DFT results

DFT-PBEsol gives a (010) slab of Ag$_2$Te$_2$S (No. 12) (4.2 Å film) an electron affinity (EA) of 5.27 eV.
BEEF-vdW gives a (100) slab of Ag$_8$Ge (No. 139) (17.2 Å film) (remark: doubtful: it includes the strain energy of another functional's geometry) a γ$_{surf}$ of 0.85 J m-2.
rev-vdW-DF2 predicts that a freestanding sheet of HfZrS$_2$Se$_2$ (No. 12) (5 layers) has an electron affinity (EA) of 5.40 eV.
DFT-PBEsol gives the $\mathrm{Sn_{Fe}}^{0}$ defect in MnFe$_2$Sn (No. 166) (32-atom cell) (remark: doubtful) a near-Fermi-level density of states (DOS, window half-width ≈ 0.4 eV) of 0.859 states/eV per atom, a spin polarization near the Fermi level of -1.08 %, a net magnetic moment of the simulation cell (spin only) of 1.939 Bohr magnetons and a largest atomic spin magnetic moment of 2.788 Bohr magnetons.
HSE12 gives a (100) slab of CsYbI$_3$ (No. 62) (8.6 Å film) (remark: 4f levels left out) a calculated band-gap energy of 4.92 eV.
MACE-MPA-0 (machine-learned potential) predicts that a (010) slab of Sr$_2$InNbO$_6$ (No. 14) (5.8 Å film) has a γ$_{surf}$ of 0.86 J m-2.
DFT-HSE06 gives a (100) slab of Au$_4$In$_2$SnSb (No. 139) (5.6 Å film) (remark: doubtful) an E$_{vac}$ − E$_F$ of 4.40 eV.
PET-MAD-S 1.6 (machine-learned potential) gives the $\mathrm{Vac_{Y}}^{0}$ defect (site 3 of 3) in Y$_5$S$_6$ (No. 12) (33-atom cell, S-rich) a formation energy of -3.22 eV.